Calculations on Hf substituting for Mo in 2H-MoSe2 [P63/mmc] (1 in 8) with r2SCAN meta-GGA (remark: doubtful: it includes the strain energy of another functional's geometry) yield a substitution energy E_sub of -0.57 eV.